Computed values

1. Sc8N7 [Fm-3m]: DFT (PBEsol) density 4.25 g/cm³, energy above competing phases 14 meV/atom, states at Fermi level 0.18 per eV per atom